1. HF-mediated Si–N bond breaking with H3O⁺ participation in the SiF3-NH2 cluster model of SiN_x in aqueous media, 3 additional explicit water molecules, 1 M preassociated etchant, alternative associative pathway, not the lowest path found: ωB97M-V/SMD//B3LYP-D4 (remark: this method missed its lab check; ωB97M-V's Si-N barriers are far below those from measured etch rates) Gibbs energy of activation at 25 °C taken as the largest increase from the reactants or any preceding minimum 73.7 kJ/mol
2. B-O hydrolysis step in the dissolution of borosilicate glass by liquid water (cluster model BF2-OSi(OH)3), 3 additional explicit water molecules, pure water, associative mechanism: PBE0-D3(BJ)/SMD//B3LYP-D4 (remark: this method missed its lab check) Gibbs energy of activation at 25 °C taken as the largest increase from the reactants or any preceding minimum 48.7 kJ/mol, log10 of the reaction rate per bond in 1/s from the Eyring equation for pure water at 25 °C 4.3
3. aqueous cleavage of the Si-N bond of SiH-NH at a corner of the cage Si4(NH)6, whose other corners bear H (a cluster model of silicon nitride) by water, 3 further explicit waters, in pure water, a second alternative to the lowest path found, associative path: PBE0-D3(BJ)/SMD//B3LYP-D4 (remark: this method missed its lab check; ωB97M-V's Si-N barriers are far below those from measured etch rates) Gibbs energy of activation at 25 °C taken as the largest increase from the reactants or any preceding minimum 79.2 kJ/mol
4. the aqueous cleavage of the Si-Si bond of SiH2(OH)-SiH2OH (a cluster model of silicon) by water, 3 further explicit waters, in pure water, associative path: LC-ωPBE-D3(BJ)/SMD//B3LYP-D4 (remark: this method missed its lab check) Gibbs energy of activation at 25 °C taken as the largest increase from the reactants or any preceding minimum 122.5 kJ/mol, log10 of the reaction rate per bond in 1/s from the Eyring equation for pure water at 25 °C -8.7
5. the aqueous cleavage of the Zn-O bond of Zn(OH)(H2O)2-OGa(OH)2(H2O) (a cluster model of an oxide of In, Ga, Zn or Sn, such as IGZO or ITO) by acid hydrolysis with H3O⁺, 3 further explicit waters, etchant at 1 mol/L, hydrolysis: r²SCAN-D4/SMD//B3LYP-D4 (remark: this method missed its lab check; the metal has fewer neighbors than in many solids, so may react far more easily than its film; the metal may hold too few waters; ωB97M-V's barriers on metals are below measured ones; forms with a further bridge, which can be much lower, were left out) Gibbs energy of activation at 25 °C taken as the largest increase from the reactants or any preceding minimum 16.9 kJ/mol, lg(k/s⁻¹) per bond from Eyring theory at 25 °C and c(etchant) = 1 mol/L 9.8
6. aqueous-phase scission of the germanium–tellurium bond in GeH2(OH)-TeGeH3 (a molecular model for GeTe) by HF, plus 3 explicit H2O, etchant conc. 1 M, proceeding associatively: PBE0-D3(BJ)/SMD//B3LYP-D4 (remark: this method missed its lab check) Gibbs energy of activation at 25 °C taken as the largest increase from the reactants or any preceding minimum 66.0 kJ/mol, lg(k/s⁻¹) per bond from Eyring theory at 25 °C and c(etchant) = 1 mol/L 1.2
7. the aqueous cleavage of the Si-Si bond of SiH(OH)-Si on an edge of a ten-atom cage cut from silicon and capped with H, as on a (100) face (a cluster model of silicon) by F⁻, 3 further explicit waters, etchant at 1 mol/L, associative path: ωB97M-V/C-PCM//B3LYP-D4 (remark: this method missed its lab check) Gibbs energy of activation at 25 °C taken as the largest increase from the reactants or any preceding minimum 44.3 kJ/mol, lg(k/s⁻¹) per bond from Eyring theory at 25 °C and c(etchant) = 1 mol/L 5.0
8. the aqueous cleavage of the Ge-Ge bond of GeH(SiH3)2-GeH3 (a cluster model of SiGe) by F⁻, 3 further explicit waters, etchant at 1 mol/L, direct path with no adduct: ωB97M-V/C-PCM//B3LYP-D4 (remark: this method missed its lab check; ωB97M-V's barriers for Ge and SiGe are far above those from measured etch rates) Gibbs energy of activation at 25 °C taken as the largest increase from the reactants or any preceding minimum 156.5 kJ/mol, lg(k/s⁻¹) per bond from Eyring theory at 25 °C and c(etchant) = 1 mol/L -14.6
9. H3O⁺-assisted cleavage of the Hf–O bond by HF in water for the Hf(OH)3-OHf(OH)3 cluster model of HfO2, microsolvated by 3 additional H2O, c(preassociated etchant) = 1 mol/L, entering ligand first adds to the metal center: PBE0-D3(BJ)/SMD//B3LYP-D4 (remark: this method missed its lab check; the metal has fewer neighbors than in many solids, so may react far more easily than its film; the metal may hold too few waters; ωB97M-V's barriers on metals are below measured ones; forms with a further bridge, which can be much lower, were left out) Gibbs energy of activation at 25 °C taken as the largest increase from the reactants or any preceding minimum 60.7 kJ/mol, log10 of the per-bond transition state theory rate in s⁻¹ at 25 °C with 1 M preformed etchant complex 2.2
10. Si–O bond cleavage in SiF3-OSi(OH)3 (a cluster model of SiO2) by NH2O⁻ in aqueous solution, 3 additional explicit H₂O, etchant at 1 mol L⁻¹, alternative pathway (associative) rather than the lowest found: PBE0-D3(BJ)/SMD//B3LYP-D4 (remark: this method missed its lab check) Gibbs energy of activation at 25 °C taken as the largest increase from the reactants or any preceding minimum 59.7 kJ/mol
11. aqueous reaction Si(NHSiH3)2(OH)-NHSiH3 + H2F3⁻ (Si–N scission, SiN_x cluster model), plus 3 explicit H2O, etchant conc. 1 M, proceeding associatively: PBE0-D3(BJ)/SMD//B3LYP-D4 (remark: this method missed its lab check; ωB97M-V's Si-N barriers are far below those from measured etch rates) Gibbs energy of activation at 25 °C taken as the largest increase from the reactants or any preceding minimum 50.5 kJ/mol, lg(k/s⁻¹) per bond from Eyring theory at 25 °C and c(etchant) = 1 mol/L 4.0
12. F⁻-mediated splitting of In(OH)F(H2O)-NHIn(OH)2(H2O) (InN model cluster) at its In–N bond under aqueous conditions, 3 extra explicit H2O, [etchant] = 1 M, incoming ligand coordinates to the metal first: PBE0-D3(BJ)/SMD//B3LYP-D4 (remark: this method missed its lab check; the metal has fewer neighbors than in many solids, so may react far more easily than its film; the metal may hold too few waters; ωB97M-V's barriers on metals are below measured ones; forms with a further bridge, which can be much lower, were left out) Gibbs energy of activation at 25 °C taken as the largest increase from the reactants or any preceding minimum 62.1 kJ/mol, lg(k/s⁻¹) per bond from Eyring theory at 25 °C and c(etchant) = 1 mol/L 1.9
13. reaction of H3O⁺(aq) with the InP model cluster In(OH)2(H2O)-PH2 that hydrolyzes the In–P bond, hydrolytic pathway, 1 M etchant, 3 added explicit waters: ωB97M-V/SMD//B3LYP-D4 (remark: this method missed its lab check; the metal has fewer neighbors than in many solids, so may react far more easily than its film; the metal may hold too few waters; ωB97M-V's barriers on metals are below measured ones) Gibbs energy of activation at 25 °C taken as the largest increase from the reactants or any preceding minimum 101.9 kJ/mol, lg(k/s⁻¹) per bond from Eyring theory at 25 °C and c(etchant) = 1 mol/L -5.1
14. hydrolysis of the Si–C bond of Si(OSiH3)(OH)2-CH3 (a low-k organosilicate cluster model) in aqueous solution, 3 additional explicit water molecules, pure water, associative mechanism: LC-ωPBE-D3(BJ)/SMD//B3LYP-D4 (remark: this method missed its lab check; a lower path may exist) Gibbs energy of activation at 25 °C taken as the largest increase from the reactants or any preceding minimum 202.6 kJ/mol, log10 of the reaction rate per bond in 1/s from the Eyring equation for pure water at 25 °C -22.7
15. the aqueous cleavage of the Si-C bond of Si(CH3)2(OH)-CH3 (a cluster model of a low-k organosilicate) by F⁻, 3 further explicit waters, etchant at 1 mol/L, direct path with no adduct: ωB97M-V/C-PCM//B3LYP-D4 (remark: this method missed its lab check) Gibbs energy of activation at 25 °C taken as the largest increase from the reactants or any preceding minimum 167.1 kJ/mol, lg(k/s⁻¹) per bond from Eyring theory at 25 °C and c(etchant) = 1 mol/L -16.5
16. Si-Ge bond breaking by H2O in the water-solvated Si(GeH3)3-GeH3 cluster model of SiGe, competing associative path, not the lowest found, 3 extra explicit waters, pure water: ωB97M-V/SMD//B3LYP-D4 (remark: this method missed its lab check; ωB97M-V's barriers for Ge and SiGe are far above those from measured etch rates) Gibbs energy of activation at 25 °C taken as the largest increase from the reactants or any preceding minimum 143.9 kJ/mol